Computed values

HISS gives the (001) face of cubic Sr-Pt-In compound SrPtIn (P2_13, No. 198) (10.5 Å thick layer) a calculated band gap of 0.0 eV. optB88-vdW gives the (010) face of orthorhombic Ca-Pd-Cd compound CaPdCd (Pnma, No. 62) (8.6 Å thick layer) a calculated band gap of 0.0 eV. r2SCAN gives the (010) face of orthorhombic Ag-Cu compound Ag5Cu4 (Fmm2, No. 42) (17.6 Å thick layer) a calculated band gap of 0.0 eV. HISS predicts that SrAu6Ge (R-3m) has a calculated band gap of 0.0 eV. HSE06 gives Pd7ZnSb2As2 (I4/mmm) a calculated band gap of 0.0 eV. HSE06 predicts that tetragonal silver cadmium aluminum selenide AgCd2AlSe4 (I-42m, No. 121) has a calculated band gap of 1.8 eV. HSE06 predicts that monoclinic CdMgSSe (Pm, No. 6) has a calculated band gap of 2.5 eV. r2SCAN predicts that BaHfP2 (C2/m) has a calculated band gap of 0.0 eV. HSE06 predicts that the (0001) face of rhombohedral Pd (palladium) (R-3m, No. 166) (4.5 Å thick layer) has a calculated band gap of 0.0 eV. When bulk Pd (Fm-3m) is measured, the band gap is 0 eV (a metal, no gap). HSE06+D3(BJ) gives a 2D sheet of rhombohedral YBr3 (yttrium(III) bromide) (R-3, No. 148) (3L) a calculated band gap of 5.1 eV. HSE06 predicts that the (10-10) surface of Co2Ga2Ge (P-3m1) (10.2 Å film) has a calculated band gap of 0.0 eV. PBEsol predicts that the (010) surface of Al2B2N3As (Cm) (4.0 Å film) (remark: doubtful: a label or description may not fit the structure that was computed) has a calculated band gap of 0.0 eV.